GGA-PBEsol gives Cu3Zn2Al (No. 65) (remark: without LO-TO splitting) a highest optical phonon frequency at Γ of 305 cm^-1.
WC gives Mg2SnGeO6 (No. 12) a calculated band gap of 1.84 eV.